Within r²SCAN+SOC + Boltzmann transport with a constant mean free path, hexagonal Nb₃Te₄ (P6₃/m) (r2SCAN structure) (remark: the same calculation in r2SCAN missed its lab check; without dispersion, so weakly bound layers or chains may lie too far apart; a component's sign depends on the scattering that is assumed; so anisotropic that a polycrystal's value can lie far from the mean; numerically unsure, as it hardly conducts in one direction) is found to have an ordinary Hall coefficient R_0 at 295 K in a weak field parallel to a (negative for electron-like carriers) of 6.22 ×10⁻¹⁰ m³/C, a R_H (ordinary, B → 0, B ∥ c, T = 295 K, negative if electron-like) of 128 ×10⁻¹⁰ m³/C and an orientation-averaged normal Hall coefficient at 295 K (low field, negative for n-type conduction) of 46.8 ×10⁻¹⁰ m³/C.

Within r²SCAN + Boltzmann transport with a constant mean free path, orthorhombic zirconium diphosphide (Pnma) (r2SCAN structure, axes b < a < c) (remark: this method missed its lab check; the mean Hall coefficient's sign depends on the scattering that is assumed; the bands' parts of the mean Hall coefficient nearly cancel, so unequal scattering could change even its sign; so anisotropic that a polycrystal's value can lie far from the mean) is found to have an ordinary Hall coefficient R_0 at 295 K in a weak field parallel to a (negative for electron-like carriers) of 22.1 ×10⁻¹⁰ m³/C, an ordinary Hall coefficient for B ∥ b and ω_cτ ≪ 1 at 295 K (R_H < 0 for electrons) of -42.4 ×10⁻¹⁰ m³/C, a R_H (ordinary, B → 0, B ∥ c, T = 295 K, negative if electron-like) of -1.29 ×10⁻¹⁰ m³/C and an orientation-averaged normal Hall coefficient at 295 K (low field, negative for n-type conduction) of -7.21 ×10⁻¹⁰ m³/C.

Within r²SCAN + Boltzmann transport with a constant mean free path, ruthenium (r2SCAN structure) (remark: this method missed its lab check) is found to have an ordinary Hall coefficient R_0 at 295 K in a weak field parallel to a (negative for electron-like carriers) of 0.357 ×10⁻¹⁰ m³/C, a R_H (ordinary, B → 0, B ∥ c, T = 295 K, negative if electron-like) of 0.053 ×10⁻¹⁰ m³/C and an orientation-averaged normal Hall coefficient at 295 K (low field, negative for n-type conduction) of 0.255 ×10⁻¹⁰ m³/C.

SrAuIn (Pnma) (r2SCAN structure, axes b < a < c) was studied in LAK + Boltzmann transport with a constant mean free path (remark: the same calculation in r2SCAN missed its lab check; the mean Hall coefficient's sign depends on the scattering that is assumed), where its ordinary Hall coefficient R_0 at 295 K in a weak field parallel to a (negative for electron-like carriers) equals -1.62 ×10⁻¹⁰ m³/C, its ordinary Hall coefficient for B ∥ b and ω_cτ ≪ 1 at 295 K (R_H < 0 for electrons) equals -1.79 ×10⁻¹⁰ m³/C, its R_H (ordinary, B → 0, B ∥ c, T = 295 K, negative if electron-like) equals 0.900 ×10⁻¹⁰ m³/C and its orientation-averaged normal Hall coefficient at 295 K (low field, negative for n-type conduction) equals -0.835 ×10⁻¹⁰ m³/C.

Ta2Se (P4/nmm) (r2SCAN structure) was studied in HSE06 + Boltzmann transport with a constant mean free path (remark: the same calculation in r2SCAN missed its lab check; without dispersion, so weakly bound layers or chains may lie too far apart; the mean Hall coefficient's sign depends on the scattering that is assumed; so anisotropic that a polycrystal's value can lie far from the mean), where its ordinary Hall coefficient R_0 at 295 K in a weak field parallel to a (negative for electron-like carriers) equals -7.00 ×10⁻¹⁰ m³/C, its R_H (ordinary, B → 0, B ∥ c, T = 295 K, negative if electron-like) equals 0.277 ×10⁻¹⁰ m³/C and its orientation-averaged normal Hall coefficient at 295 K (low field, negative for n-type conduction) equals -4.58 ×10⁻¹⁰ m³/C.

Within LAK + Boltzmann transport with a constant mean free path, Laves phase KBi₂ (r2SCAN structure) (remark: the same calculation in r2SCAN missed its lab check; without dispersion, so weakly bound layers or chains may lie too far apart) is found to have an ordinary R_H at 295 K (low-field limit, negative if electron-like) of -0.598 ×10⁻¹⁰ m³/C.

Within r²SCAN+SOC + Boltzmann transport with a constant relaxation time, YNi3Ga2 (P6/mmm) (r2SCAN structure) (remark: the same calculation in r2SCAN missed its lab check on Hall coefficients for a constant mean free path; the mean Hall coefficient's sign depends on the scattering that is assumed; so anisotropic that a polycrystal's value can lie far from the mean) is found to have an ordinary Hall coefficient R_0 at 295 K in a weak field parallel to a (negative for electron-like carriers) of -0.260 ×10⁻¹⁰ m³/C, a R_H (ordinary, B → 0, B ∥ c, T = 295 K, negative if electron-like) of 0.896 ×10⁻¹⁰ m³/C and an orientation-averaged normal Hall coefficient at 295 K (low field, negative for n-type conduction) of 0.125 ×10⁻¹⁰ m³/C.

Within RPBE + Boltzmann transport with electron-phonon scattering, CsCl-type ruthenium monosilicide (Pm3̄m) (remark: the same calculation in r2SCAN missed its lab check on Hall coefficients for a constant mean free path) is found to have an ordinary R_H at 295 K (low-field limit, negative if electron-like) of 3.17 ×10⁻¹⁰ m³/C and a phonon-limited μ_H(295 K) of 66 cm²/(V s).

Within r²SCAN+SOC + Boltzmann transport with a constant mean free path, ThCr2Si2-type SrCo₂Si₂ (r2SCAN structure) (remark: the same calculation in r2SCAN missed its lab check; the mean Hall coefficient's sign depends on the scattering that is assumed) is found to have an ordinary Hall coefficient R_0 at 295 K in a weak field parallel to a (negative for electron-like carriers) of 3.18 ×10⁻¹⁰ m³/C, a R_H (ordinary, B → 0, B ∥ c, T = 295 K, negative if electron-like) of -7.99 ×10⁻¹⁰ m³/C and an orientation-averaged normal Hall coefficient at 295 K (low field, negative for n-type conduction) of -0.543 ×10⁻¹⁰ m³/C.

cubic IrSn₂ (Fm3̄m) was studied in r²SCAN + Boltzmann transport with electron-phonon scattering (remark: this method missed its lab check on Hall coefficients for a constant mean free path), where its ordinary R_H at 295 K (low-field limit, negative if electron-like) equals 2.75 ×10⁻¹⁰ m³/C and its phonon-limited μ_H(295 K) equals 19 cm²/(V s).

Within LAK + Boltzmann transport with a constant relaxation time, NiAs-type platinum monobismuthide (r2SCAN structure) (remark: the same calculation in r2SCAN missed its lab check on Hall coefficients for a constant mean free path) is found to have an ordinary Hall coefficient R_0 at 295 K in a weak field parallel to a (negative for electron-like carriers) of -0.898 ×10⁻¹⁰ m³/C, a R_H (ordinary, B → 0, B ∥ c, T = 295 K, negative if electron-like) of -1.14 ×10⁻¹⁰ m³/C and an orientation-averaged normal Hall coefficient at 295 K (low field, negative for n-type conduction) of -0.979 ×10⁻¹⁰ m³/C.

orthorhombic K₃Au₅In (Imma) (r2SCAN structure, axes a < c < b) was studied in HSE06 + Boltzmann transport with a constant relaxation time (remark: the same calculation in r2SCAN missed its lab check on Hall coefficients for a constant mean free path), where its ordinary Hall coefficient R_0 at 295 K in a weak field parallel to a (negative for electron-like carriers) equals -17.6 ×10⁻¹⁰ m³/C, its ordinary Hall coefficient for B ∥ b and ω_cτ ≪ 1 at 295 K (R_H < 0 for electrons) equals -7.19 ×10⁻¹⁰ m³/C, its R_H (ordinary, B → 0, B ∥ c, T = 295 K, negative if electron-like) equals -0.427 ×10⁻¹⁰ m³/C and its orientation-averaged normal Hall coefficient at 295 K (low field, negative for n-type conduction) equals -8.39 ×10⁻¹⁰ m³/C.